Calculated properties

- chalcopyrite CuInSe2, Mg incorporated on the In sublattice, substitution level 1/8: DFT (PBEsol) computed gap between filled and empty levels 0.000 eV